- diamond cubic Si (Fd3̄m), palladium at a substitutional site, charge +1, spin 1/2, about C3v symmetry, nucleus: Si with 3 Si at 2.34 to 2.38 Å and 1 Pd at 2.38 Å, 3.99 Å from the atom with the most spin, mean of 3 alike: DFT-HSE06 (remark: rough, as it's sensitive to the k-mesh; the isotropic part lacks core polarization) ²⁹Si HFC A_xx (principal value of smallest magnitude) -3.93 MHz, ²⁹Si principal hyperfine coupling constant (intermediate in magnitude) -5.22 MHz, largest-magnitude principal value of the ²⁹Si hyperfine tensor -16.4 MHz
- β-Si₃N₄, zirconium substitutional on silicon, charge -1, spin 1/2, about Cs symmetry, nucleus: Si with 4 N at 1.73 to 1.74 Å, 4.59 Å from the atom with the most spin: DFT-HSE06 (remark: the isotropic part lacks core polarization) ²⁹Si HFC A_xx (principal value of smallest magnitude) -47.2 MHz, ²⁹Si principal hyperfine coupling constant (intermediate in magnitude) -47.4 MHz, largest-magnitude principal value of the ²⁹Si hyperfine tensor -55.8 MHz
- 4H-SiC, complex formed by a fluorine substitutional on carbon and a boron substitutional on carbon, 4H polytype, charge +1, spin 1/2, on the quasi-cubic site of C and the quasi-cubic site of C, about C1 symmetry, nucleus: Si with 3 C at 1.84 to 1.86 Å, with the most spin: DFT-HSE06 (remark: this charge is never the stable one; the isotropic part lacks core polarization) ²⁹Si HFC A_xx (principal value of smallest magnitude) -123 MHz, ²⁹Si principal hyperfine coupling constant (intermediate in magnitude) -124 MHz, largest-magnitude principal value of the ²⁹Si hyperfine tensor -257 MHz